Calculated properties

hexagonal ZnS(10-10) [4H polytype] grown on tetragonal Bi2OS2(001) by r2SCAN+rVV10 with HSE06 band edges => valence band step from Bi2OS2 to ZnS -0.828 eV, conduction band step from Bi2OS2 to ZnS 1.67 eV
orthorhombic RuB2(110) on tetragonal Ba2ZrO4(001) by r2SCAN+rVV10 (remark: this method failed a lab check: work of separation) => work of interfacial separation 1.15 J/m2
AlAs0.75Sb0.25/In0.3125Al0.6875As on In0.3125Al0.6875As(001) by HSE06 with spin–orbit coupling => conduction band step from AlAs0.75Sb0.25 to In0.3125Al0.6875As 0.107 eV, valence band step from In0.3125Al0.6875As to AlAs0.75Sb0.25 0.164 eV, calculated Eg(AlAs0.75Sb0.25) 1.61 eV, calculated Eg(In0.3125Al0.6875As) 1.88 eV
Mo3Ru on amorphous Al2O3 by DFT (r2SCAN) (remark: a learned potential made the glass; this method failed a lab check: effective work function on HfO₂) => Φm,eff 4.10 eV
Sb(0001)–N-terminated ε-TaN-type TaN(11−21) interface by r2SCAN+rVV10 => work of separation (WoS) 0.770 J/m2, metal–substrate work of adhesion Wa (not exceeding 2σ_metal) 0.601 J/m2, equilibrium wetting angle θeq 0 °, interfacial distance 1.74 angstrom
Pb(001)–BaO(001) interface by r2SCAN+rVV10 => interfacial distance 3.09 angstrom
La2ZnO4 [Cmce], (111) slab by DFT (r2SCAN) => surface energy per unit area 0.92 J/m2
tetragonal InBi(102) on top of 4H SiC(11-20) by r2SCAN+rVV10 with HSE06 band edges (remark: this method failed a lab check: a barrier's change between two metals on one substrate) => electron Schottky barrier 1.69 eV, hole Schottky barrier 1.46 eV
orthorhombic MgGeN2(010) grown on cubic ZnS(100) by r2SCAN+rVV10 with HSE06 band edges => valence band step from ZnS to MgGeN2 -0.389 eV, conduction band step from ZnS to MgGeN2 0.373 eV
ZnAlAsS [R3m], partner: Ag(001) by r2SCAN+rVV10 => r2SCAN+rVV10 work of adhesion Wad with Ag(001) 0.96 J/m2, wetting ratio with the silver (001) surface calculated using r2SCAN with the rVV10 van der Waals correction 0.38, excess energy per unit area of the interface with silver (001) at the r²SCAN+rVV10 level 1.10 J/m2
IrSi on SiGe(001) by DFT (r2SCAN) => interfacial energy 1.16 J/m2
Mg0.25Zn0.75O–Mg0.0625Zn0.9375O heterointerface on GaN(0001) by HSE06 with spin–orbit coupling => conduction band step from Mg0.25Zn0.75O to Mg0.0625Zn0.9375O -0.258 eV, calculated Eg(Mg0.25Zn0.75O) 3.02 eV, calculated Eg(Mg0.0625Zn0.9375O) 2.59 eV
F-43m BAs(110) on Fm-3m GeTe(110) by r2SCAN+rVV10 => work of interfacial separation 0.968 J/m2, minimum distance across the interface d_min 2.05 angstrom, interface dipole potential step ΔV 0.487 eV
cubic NiAl(111) on monoclinic Zn3Mo2O9(001) by r2SCAN+rVV10 (remark: this method failed a lab check: work of separation) => work of interfacial separation 2.07 J/m2
hexagonal close-packed Lu(0001) on body-centered cubic K(110) by r2SCAN+rVV10 => work of interfacial separation 0.805 J/m2, minimum distance across the interface d_min 3.67 angstrom, contact potential difference (CPD) 1.17 eV
RhGe on Si(001) by r2SCAN with HSE06 band edges => electron Schottky barrier 0.579 eV, hole Schottky barrier 0.540 eV
monoclinic ZrS3(001) on cubic BaO(100) by r2SCAN+rVV10 => work of interfacial separation 0.418 J/m2, minimum distance across the interface d_min 3.42 angstrom, interface dipole potential step ΔV 1.56 eV
rhombohedral Al2O3(01-12) grown on cubic RbI(110), lattice match 2 by r2SCAN+rVV10 with HSE06 band edges => valence band step from RbI to Al2O3 -1.57 eV, conduction band step from RbI to Al2O3 2.02 eV
rhombohedral Sb2TeSe2(0001) grown on cubic BaSnO3(100) by r2SCAN+rVV10 with HSE06 band edges => valence band step from BaSnO3 to Sb2TeSe2 1.38 eV, conduction band step from BaSnO3 to Sb2TeSe2 -0.698 eV
Cr(110) on Al2O3(01−12) (corundum structure) by r2SCAN+rVV10 => interfacial distance 1.92 angstrom
cubic CoSi2(110) on top of orthorhombic Ca2Ga2O5(010) by r2SCAN+rVV10 with HSE06 band edges (remark: this method failed a lab check: a barrier's change between two metals on one substrate) => electron Schottky barrier 0.897 eV, hole Schottky barrier 3.11 eV
vertical Mg(OH)2/SiH heterostructure of monolayers by r2SCAN+rVV10 with HSE06 band edges (remark: this method failed a lab check: barrier for holes) => valence band step from Mg(OH)2 to SiH 0.0324 eV
Cmc21 Ag2GeS3(100) on F-43m ThNiSn(110) by r2SCAN+rVV10 with HSE06 band edges => valence band step from ThNiSn to Ag2GeS3 -0.620 eV, conduction band step from ThNiSn to Ag2GeS3 0.768 eV
B2 SmRh(100) on top of cubic CaO(100) by r2SCAN+rVV10 with HSE06 band edges (remark: this method failed a lab check: a barrier's change between two metals on one substrate; 4f levels left out) => electron Schottky barrier 2.02 eV, hole Schottky barrier 3.29 eV
tetragonal Ta5Si3(101) on hexagonal SrAg5(11-21) by r2SCAN+rVV10 => work of interfacial separation 2.63 J/m2, minimum distance across the interface d_min 2.53 angstrom, contact potential difference (CPD) 0.537 eV
t-ZrO2(100) on tetragonal KAgO(110) by r2SCAN+rVV10 => work of interfacial separation 1.37 J/m2, minimum distance across the interface d_min 2.16 angstrom, interface dipole potential step ΔV 2.59 eV
Fm-3m Ca(110) on Cmce BaSiN2(010) by r2SCAN+rVV10 => minimum distance across the interface d_min 2.58 angstrom, interface dipole potential step ΔV 3.45 eV
body-centered cubic W(110) on orthorhombic CrB(010) by r2SCAN+rVV10 => work of interfacial separation 6.01 J/m2, minimum distance across the interface d_min 2.10 angstrom, contact potential difference (CPD) 0.0147 eV
wurtzite-stannite Cu2MgSiS4(010) on stannite-type Cu2CdSnTe4(103) by r2SCAN+rVV10 => work of interfacial separation 0.263 J/m2, minimum distance across the interface d_min 2.57 angstrom, interface dipole potential step ΔV 0.203 eV
B2 SmRh(111) on top of monoclinic Ta2O5(100) by r2SCAN+rVV10 with HSE06 band edges (remark: this method failed a lab check: a barrier's change between two metals on one substrate; 4f levels left out) => electron Schottky barrier 0.637 eV, hole Schottky barrier 4.05 eV
Fm-3m Al(100) on R-3m KPrS2(10-14), fit 2 by r2SCAN+rVV10 => minimum distance across the interface d_min 2.42 angstrom, interface dipole potential step ΔV 1.21 eV
tetragonal CsAuCl3(100) on cubic LiCl(100) by r2SCAN+rVV10 => work of interfacial separation 0.232 J/m2, minimum distance across the interface d_min 2.46 angstrom, interface dipole potential step ΔV -0.0480 eV